When a C atom (bonded to 1 C at 1.73 Å and 4 Si at 1.88 to 1.92 Å; 2.7 Å from the defect's centre; 1.4 Å into the 4H-SiC from the interface at the Si face (0001) of 4H-SiC) at interstitial H (charge +1; 0.6 Å into the amorphous SiO2 from the interface at the Si face (0001) of 4H-SiC) in a stack of SiO₂ on 4H-SiC(0001) and (000-1) is calculated with HSE06 (remark: one small model of the interface), the q_C (IAO, ground state) is -0.89 e.